Calculated properties

atomic Ru adsorbed on Al/Ru-terminated RuAl(110) by rev-vdW-DF2 (remark: this method missed its lab check) => formation energy, Ru(s) reference 1.53 eV
cleavage of CC(O)CHC(C)O* into CCCHC(C)O* and O* on Al/Cu-terminated η2-CuAl(001) (setting with b shortest and a longest) by rev-vdW-DF2 (remark: this method missed its lab check; the surface itself rearranges) => activation energy from the adsorbed reactant 0.96 eV
amorphous indium gallium zinc oxide with an atomic ratio of In:Ga:Zn = 2:1:3, O atom (bonded to 2 In and 1 Zn; 3.26 Å from the defect) at an O vacancy (charge 0; the missing O was bonded to 3 In; nearest metals In at 1.9 Å, In at 2.0 Å, In at 2.6 Å, Ga at 2.7 Å and Ga at 3.2 Å) by HSE06 on r2SCAN geometries (remark: such values missed their lab check; a learned potential made the glass) => ¹⁷O quadrupole coupling C_Q (eQV_zz/h) 3.29 MHz
gaseous GaBr3(PMe3), name: tribromo(trimethylphosphine)gallium by G0W0@ωB97X-D3(BJ)//ωB97X-D3(BJ) (remark: not checked against measurements) => binding energy of occupied level 14, counted from the highest, with levels of like energy grouped 23.5 eV, binding energy of occupied level 15, counted from the highest, with levels of like energy grouped 23.7 eV, binding energy of occupied level 16, counted from the highest, with levels of like energy grouped 25.9 eV, binding energy of occupied level 17, counted from the highest, with levels of like energy grouped 26.4 eV, binding energy of occupied level 18, counted from the highest, with levels of like energy grouped 26.4 eV, binding energy of occupied level 19, counted from the highest, with levels of like energy grouped 26.5 eV
the aqueous cleavage of the Sn-O bond of Sn(CH3)(OH)2-OSn(OH)2CH3 (a cluster model of a tin-oxo resist) by HO2⁻ (keeping its O-O bond), 3 further explicit waters, etchant at 1 mol/L, an alternative to the lowest path found, a path on which the metal first binds the new group by LC-ωPBE-D3(BJ)/SMD//B3LYP-D4 (remark: this method missed its lab check; the metal has fewer neighbors than in many solids, so may react far more easily than its film; the metal may hold too few waters; ωB97M-V's barriers on metals are below measured ones; forms with a further bridge, which can be much lower, were left out) => largest free energy barrier at 25 °C measured from the reactants or any preceding minimum 38.5 kJ/mol
HfZrO4 in P-1, interstitial Mn, an ordered alloy, with the pure elements as reservoirs by rev-vdW-DF2 with HSE06 band edges (remark: a lower state may be missing; not checked against measurements) => formation energy with the Fermi level at midgap 1.09 eV, ground-state defect charge for E_F − E_V = E_g/2 2 e
uncovered (111) face of copper, surface Cu atom (bonded to 9 Cu, and to Cl and W of the adsorbate; 0.1 Å above the adsorbate-free surface's top heavy atom; one of 2 alike) beside intact adsorbed WCl5, areal coverage of 1.14 per square nanometer by r2SCAN on r2SCAN+rVV10 geometries (remark: may be in another magnetic state) => Q_Bader of Cu (ground state) 0.09 e, QTAIM charge of Cu in the presence of the core hole, including the hole's charge 0.61 e
a-GeSe, reaction Ge-Se + HF → Ge-F + H-Se of one molecule with one Ge-Se bond, single 2.37 Å Ge-Se bond singled out for a low TS, attacked Ge center bearing 2 Se and 2 Ge, outgoing Se attached to 2 Ge with its other bond 113° from the one that breaks by transition-state theory on r2SCAN+rVV10 (remark: not checked against measurements; a learned potential made the glass; other bonds change too; the highest of 2 saddles; the attacked bond doesn't fully break; no tunnelling or back reaction) => log₁₀ A (pre-exponential factor A in s⁻¹, with zero-point correction, 25 °C) 13.8, log10 rate coefficient (s⁻¹, molecule already at the bond, 400 °C) 9.1, log₁₀ k_eff (effective rate per bond in s⁻¹, equilibrium with 1 bar gas, 400 °C) 4.9, log₁₀ A (pre-exponential factor A in s⁻¹, with zero-point correction, 400 °C) 13.3, log10 rate coefficient (s⁻¹, molecule already at the bond, 900 °C) 10.8, log₁₀ k_eff (effective rate per bond in s⁻¹, equilibrium with 1 bar gas, 900 °C) 5.6